DFT results

WRhNi6 [I4/mmm], (100) facet, 7.3 Å thick film | HSE06 | magnetic moment 0.57 μB per atom
BeO [P63/m], (0001) surface, 5.5 Å film | HSE06 | surface formation energy 1.24 J/m^2
ordered Mg0.5Cd0.5Te [I-42d] | HSE06 | B0 38 GPa
Ca2Ag6Zn [P-3m1], (0001) facet, 12.1 Å thick film | HSE12s | calculated VBM–CBM gap 0.00 eV
BaSrFe2O6 [P4/mmm], neutral barium vacancy (VBa), pure-element reservoirs, 40-atom supercell | r²SCAN (remark: doubtful: two programs disagree under PBEsol) | E_f 9.05 eV
RbCrI3 [C2/m], (100) facet, 6.8 Å thick film | HSE06 (remark: doubtful: the cell's symmetry or starting geometry may have kept it from a lower structure) | calculated VBM–CBM gap 1.48 eV
Ca2Zn7Cu5Ge4 [Fmm2] | PBEsol | cell volume per atom 15.6 Å3/atom
Zr2Ni12Si7 [P-3], antimony replacing silicon (SbSi) (6-fold site), 1 of 14 replaced | LDA (remark: doubtful: it includes the strain energy of another functional's geometry) | ΔE_sub 1.34 eV
Fe2Co3Pd [P3m1], Ni substituting for Co (site 3 of 3), 16.7% Ni | r²SCAN | DOS within ~0.4 eV of EF 0.835 states/eV per atom | spin polarisation of the electronic states near the Fermi level -67.48 % | total magnetization of the cell 21.48 μB | maximum local spin moment 2.909 μB
La8SiBi5 [I-4], neutral silicon on the bismuth site (SiBi) (site 2 of 2), pure-element reservoirs, 28-atom supercell | PBEsol | E_f 0.80 eV
ZrNi4In [F-43m], gallium replacing indium (GaIn), 1 of 4 replaced | PET-OMAD-S (machine-learned potential) | ΔE_sub -0.30 eV
orthorhombic WP2 | HSE06 | DOS within ~0.4 eV of EF 0.132 states/eV per atom
Ag4CdGe2S7 [Cc], selenium replacing germanium (SeGe) (site 2 of 2), 1 of 4 replaced | PET-OMat-S (machine-learned potential) | ΔE_sub 2.29 eV
Sn3WSe8 [P-3m1] | HSE06 | calculated VBM–CBM gap 0.00 eV
MnFePt2Ni4 [Pmm2] | r2SCAN+rVV10 | DOS within ~0.4 eV of EF 0.496 states/eV per atom | spin polarisation of the electronic states near the Fermi level -35.00 % | maximum local spin moment 3.908 μB
SnGe4SiN8 [F-43m], neutral Ge-on-N antisite (next to 3 Ge and 1 Si), 28-atom cell, from the pure elements | SevenNet-0+D3(BJ) (machine-learned potential) | E_f 4.30 eV
Hf3V2Se10 [P-1] | TASK | DOS within ~0.4 eV of EF 0.423 states/eV per atom | spin polarisation of the electronic states near the Fermi level 69.09 % | maximum local spin moment 1.788 μB
Au3SbBi2 [Cmcm], (100) facet, 13.6 Å thick film | AM05 (remark: doubtful: it includes the strain energy of another functional's geometry) | surface formation energy 0.66 J/m^2
Sc5Ag4Sn [P4/mmm] | r²SCAN | lattice parameter a 3.428 Å | lattice parameter c 17.41 Å | density 6.288 g/cm3 | avg. NN distance rNN 2.967 Å | mean separation ⟨d⟩ between tin and its 8 closest neighbors 3.085 Å
ordered Mg0.5Hg0.5S, slab cut parallel to the (010) plane, ca. 9 Å thick, in the ordered crystal's own setting, outermost Hg sites occupied by Pb | r²SCAN | ionization energy 6.48 eV
Ta4CoSi [I422], (100) facet, 6.1 Å thick film | PBEsol | calculated VBM–CBM gap 0.00 eV
GaAl3N3P [Amm2], neutral phosphorus vacancy (VP), pure-element reservoirs, 64-atom supercell | PBEsol | E_f 0.00 eV
Pd8Cu2In [C2/m] | SevenNet-0 (machine-learned potential) (remark: without LO-TO splitting) | top zone-centre optical mode 186 cm^-1
L12 Fe3Ga | PBEsol+DMFT | maximum dynamically screened moment of a d shell in the paramagnetic state 1.782 μB | largest instantaneous d-shell moment m_inst 2.325 μB